DFT results

We ran DFT (PBE) on RbGdTiO4 (P4/nmm) and found that its net magnetization is 0.00 Bohr magnetons per atom.

We ran r2SCAN meta-GGA on MnFe2CoB4 (Imm2) and found that its net magnetization is 0.00 Bohr magnetons per atom.

When LiBeCl3 (C2221) is calculated with r2SCAN0, the net magnetization is 0.00 Bohr magnetons per atom.

We ran r2SCAN meta-GGA on Li4Mg2Os2O9 (C2/m) and found that its net magnetization is 0.00 Bohr magnetons per atom.

We ran r2SCAN+rVV10 on LiV3O4 (I4/mmm) and found that its net magnetization is 0.00 Bohr magnetons per atom.

We ran DFT (PBE) on VOsB4 (Pmma) and found that its net magnetization is 0.00 Bohr magnetons per atom.

When AgCuNiF6 (Pc) is calculated with r2SCAN+U, the net magnetization is 0.00 Bohr magnetons per atom.

We ran HSE06 hybrid DFT on SrAgSeF (P4/nmm) and found that its net magnetization is 0.00 Bohr magnetons per atom.

When LiY2Si2 (P4/mbm) is calculated with DFT (PBE), the net magnetization is 0.00 Bohr magnetons per atom.

When NaBiO3 (Pnma) is calculated with r2SCAN meta-GGA, the net magnetization is 0.00 Bohr magnetons per atom.

We ran r2SCAN meta-GGA on AgAl5S8 (F-43m) and found that its net magnetization is 0.00 Bohr magnetons per atom.

We ran r2SCAN meta-GGA on LiAgCoF6 (Pc) and found that its net magnetization is 0.00 Bohr magnetons per atom.